DFT results

reaction Ir(acac)(CO)2(g) + 12 N2O(g) → Ir(s) + 7 CO2(g) + 3/2 H2(g) + 12 N2(g) + 2 H2O(g), acac: acetylacetonate by optB88-vdW//rev-vdW-DF2 (remark: this method missed its lab check, putting depositions too far uphill) → reaction energy without zero-point or thermal corrections -29.18 eV, free energy of reaction, ΔG_r, at 200 °C and a partial pressure of 1 bar for each gas -36.38 eV, free energy of reaction, ΔG_r, at 300 °C and a partial pressure of 1 bar for each gas -37.70 eV, free energy of reaction, ΔG_r, at 400 °C and a partial pressure of 1 bar for each gas -39.05 eV
amorphous TiO2 with 4.1 OH per nm², MoO2Cl2 adsorbed on a full inhibitor layer of butanethiol (bound by BuSH + OH* → C4H9S* + H2O; 2.7 per nm²), 1.46 nm² cell by transition-state theory on HSE06-D3(BJ)//r²SCAN+rVV10 (remark: not checked against measurements; one patch of a glass that a learned potential made; with estimated vibrations) → Arrhenius activation energy of molecular desorption at 400 °C 1.46 eV, log10(k_des/s⁻¹) for molecular desorption at 250 °C 3.8, log10(k_des/s⁻¹) for molecular desorption at 400 °C 6.9, log10(k_des/s⁻¹) for molecular desorption at 550 °C 8.9
reaction Co(acac)2(g) + H2(g) → Co(s) + 2 CH3CCH(g) + C2H4(g) + 2 CO(g) + 2 H2O(g), acac: acetylacetonate by RPBE//rev-vdW-DF2 (remark: this method missed its lab check, putting depositions too far uphill) → reaction energy without zero-point or thermal corrections 4.74 eV, free energy of reaction, ΔG_r, at 200 °C and a partial pressure of 1 bar for each gas 0.36 eV, free energy of reaction, ΔG_r, at 300 °C and a partial pressure of 1 bar for each gas -0.49 eV, free energy of reaction, ΔG_r, at 400 °C and a partial pressure of 1 bar for each gas -1.32 eV
CHCCC* → CHC* + C2* on Mo(321) by harmonic transition-state theory on optB88-vdW//rev-vdW-DF2 (remark: the same calculation in rev-vdW-DF2 missed its lab check on barriers) → base-10 logarithm of the forward reaction rate constant in s⁻¹ at 200 °C 9.4, base-10 logarithm of the forward reaction rate constant in s⁻¹ at 300 °C 10.1, base-10 logarithm of the forward reaction rate constant in s⁻¹ at 400 °C 10.5, log10 of the reverse rate coefficient in s⁻¹ per surface site at 300 °C, for unit coverages of the reacting species 2.1
wurtzite ZnO [P63mc], Li migration by the vacancy mechanism, path: the lowest for long-range travel within one plane, on Zn's site, paired with a vacancy of Zn, charge -3 by HSE06 (remark: the pair may not be bound; not checked against measurements) → migration energy barrier 1.13 eV
2H-aluminium nitride, pair made of a missing N atom and H at an interstitial site (v(N)–H(i)), charge +1, spin 1/2, about C1 symmetry by r²SCAN on HSE06 geometries (remark: this charge is never the stable one) → sum of Al atomic spin populations 0.55 electrons, sum of H atomic spin populations 0.19 electrons, sum of N atomic spin populations 0.26 electrons
Pt (platinum) [Fm-3m, No. 225], freestanding [110]-oriented nanowire, 0.98 nm in diameter,, 14 atoms per repeat, 300 K, current along the wire by PBEsol + non-self-consistent spin-orbit coupling (remark: not checked against measurements) → ballistic conductance 12.9 G₀, area-normalized ballistic conductance 1.32 ×10¹⁵ S/m², ballistic G/A as a fraction of the bulk value 0.749, CRTA conductivity divided by the bulk value at identical τ 0.519
amorphous SiN:H containing 20 at.% hydrogen (modeled as Si44N62H26), reaction Si-H + H2S → Si-SH + H2 of one molecule with one Si-H bond, at one 1.48 Å bond picked as typical, with the attacked Si bonded to 2 H and 2 N, and the leaving H to 1 Si by r²SCAN on r²SCAN+rVV10 geometries (remark: barely checked against measurements; the glass is a bond-switching model; other bonds change too; probably about 0.2 eV too low, to judge by coupled cluster on molecules; includes the molecule's move from another atom, where it may react more easily) → E_act with respect to the molecule's most favorable state next to the bond 1.11 eV
the gas-phase reaction Al(CH3CH(CH3)O)(CH3)2 + SiH(OSiH3)3 → Al(Si(OSiH3)3)(CH3CH(CH3)O)(CH3) + CH4, second reactant: a molecular model of a hydride; surface modeled: silica by transition-state theory with Eckart tunneling on PBE0-D3(BJ)//ωB97X-D3(BJ) (remark: not checked against measurements; another of the model's groups binds in the highest saddle, which may lie too low) → log10 k_HPL at 100 °C (k in cm³/molecule/s) -34.0, log10 k_HPL at 200 °C (k in cm³/molecule/s) -30.4, log10 k_HPL at 300 °C (k in cm³/molecule/s) -28.0, log10 k_HPL at 400 °C (k in cm³/molecule/s) -26.2
Mn substituting for Al at the Σ3 (112)[1-10] symmetric tilt grain boundary in NiAl with the CsCl structure, one solute atom per 0.80 nm² by GGA-PBEsol (remark: not checked against measurements) → E_seg at the most stable segregation site, relative to a substitutional site in bulk NiAl (negative if bound) -0.15 eV
zinc-blende-type AlN alloyed with Y at a cation fraction of 16.7%, stress-free, one quasi-random Al40Y8N48 cell by r²SCAN (remark: not checked against measurements) → energy above the wurtzite phase 81.8 meV per formula unit
gas-phase ion-pair formation e⁻ + GaMe(dmae) → GaMe⁺ + dmae⁻ + e⁻, dmae: 2-dimethylaminoethoxo by PBE0-D3(BJ)//ωB97X-D3(BJ) (remark: not checked against measurements) → thermochemical threshold at 0 K 8.85 eV
the reaction HI* → H* + I* on Al/Co-terminated CoAl(110) by r²SCAN+rVV10//rev-vdW-DF2 (remark: the same calculation in rev-vdW-DF2 missed its lab check; the saddle is mainly another motion than the bond's breaking; the slab's lower magnetic state isn't used) → E_TS − E_IS, with the adsorbed reactant as initial state 0.03 eV, E_TS − E(gas-phase reactant) -0.74 eV
Mg–Ar pair (neutral atoms, isolated), lowest electronic state found, spin-unrestricted by scalar-relativistic r²SCAN → net unpaired electron count at an internuclear distance of 3 Å 0.00, net unpaired electron count at an internuclear distance of 3.25 Å 0.00, net unpaired electron count at an internuclear distance of 3.5 Å 0.00, net unpaired electron count at an internuclear distance of 3.75 Å 0.00
bare, unpassivated amorphous InGaZnO4, surface In atom (bonded to 4 O, and to N of the adsorbate; 1.1 Å below the adsorbate-free surface's top heavy atom) beside intact adsorbed Zr(NMe2)4, coverage 0.86 per nm² by r²SCAN ΔSCF on r²SCAN+rVV10 geometries (remark: its lab check passed, but had no case like this; one small patch, and a learned potential made the glass; partly dissociated, with a bond stretched by over 18%; its calibration, in a metal, may not carry over) → In 3d5/2 XPS binding energy referred to the vacuum level of the surface before adsorption and calibrated to a single measured peak 450.18 eV
c-elemental silicon, Al at an interstitial site (Al(i)), charge +2, spin 1/2, about Td symmetry, nucleus: Si with 4 Si at 2.35 to 2.36 Å, 4.54 Å from the atom with the most spin, mean of 12 alike by HSE06 (remark: the isotropic part lacks core polarization) → smallest-magnitude principal value of the ²⁹Si hyperfine tensor -2.12 MHz, median-magnitude eigenvalue of A(²⁹Si) -2.24 MHz, ²⁹Si principal hyperfine coupling constant of largest magnitude -5.07 MHz
amorphous Ga-Zn-O with Ga:Zn = 1:2, O atom (bonded to 2 Ga and 1 Zn; 3.52 Å from the defect) at an O vacancy (charge 0; the missing O was bonded to 1 Ga and 2 Zn; nearest metals Zn at 1.4 Å, Ga at 1.5 Å, Zn at 2.2 Å, Ga at 3.2 Å and Ga at 3.5 Å) by HSE06 on r²SCAN geometries (remark: such values missed their lab check; a learned potential made the glass) → nuclear quadrupole coupling constant C_Q of ¹⁷O 5.73 MHz
dissociation of ZnFBr into ZnBr and F in the gas phase by CCSD(T)//ωB97X-D3(BJ) (remark: not checked against measurements) → energy required to break the bond at T = 0 K 5.25 eV
Au [Fm-3m], r2SCAN structure by r²SCAN + Boltzmann transport with a constant mean free path (remark: this method missed its lab check) → apparent charge-carrier density from the modulus of the mean Hall constant at 295 K 8.93 ×10²² cm⁻³, Hall mobility per nanometre of carrier mean free path (T = 295 K) 0.820 cm2/V·s
the reaction CHCHCHCHCHCH* → CHCHCHCHCHC* + H* on Ni(111) by harmonic transition-state theory on r²SCAN+rVV10//rev-vdW-DF2 (remark: the same calculation in rev-vdW-DF2 missed its lab check on barriers) → base-10 logarithm of the forward reaction rate constant in s⁻¹ at 200 °C 7.7, base-10 logarithm of the forward reaction rate constant in s⁻¹ at 300 °C 8.7, base-10 logarithm of the forward reaction rate constant in s⁻¹ at 400 °C 9.4, log10 of the reverse rate coefficient in s⁻¹ per surface site at 300 °C, for unit coverages of the reacting species 8.3
the gas-phase dissociative ionization e⁻ + Zn(OSiMe3)2 → Zn(OSiMe3)⁺ (rearranged) + OSiMe3 + 2 e⁻ by PBE0-D3(BJ)//ωB97X-D3(BJ) (remark: not checked against measurements) → thermochemical threshold at 0 K 10.36 eV
gas-phase reaction Al(CH3CH(CH3)O)(CH3)2 + SiH3NHSiH3 → Al(CH3CH(CH3)O)(N(SiH3)2)(CH3) + CH4, second reactant: a molecular model of an imide bridge; surface modeled: silicon nitride by transition-state theory with Eckart tunneling on PW6B95-D3(BJ)//ωB97X-D3(BJ) (remark: not checked against measurements) → log10 k_HPL at 100 °C (k in cm³/molecule/s) -19.0, log10 k_HPL at 200 °C (k in cm³/molecule/s) -18.5, log10 k_HPL at 300 °C (k in cm³/molecule/s) -18.2, log10 k_HPL at 400 °C (k in cm³/molecule/s) -17.9
β-Si3N4(0001) surface with 6.0 NH2 and 6.0 NH groups per nm², Hf atom (bonded to 4 Br, and to N of the surface) of intact adsorbed HfBr4, coverage 0.67 per nm² by r²SCAN on r²SCAN+rVV10 geometries (remark: less sure, as electrons probably drifted into a level that the hole pulls down) → Bader charge on Hf in the core-hole state, including the charge of the hole 2.16 e, adsorbate Bader electron gain in the core-hole state (overstates charge transfer) 0.28
rhombohedral BaTiO3 [R3m], interstitial C by HSE06 (remark: a lower state may be missing; the host's gap is unsure; this method missed its lab check) → (2+/4+) charge transition level above the VBM 2.93 eV, (2+/4+) charge transition level below the CBM 1.36 eV, (-/2+) charge transition level above the VBM 3.34 eV, (-/2+) charge transition level below the CBM 0.95 eV, (2-/-) charge transition level above the VBM 3.73 eV, (2-/-) charge transition level below the CBM 0.56 eV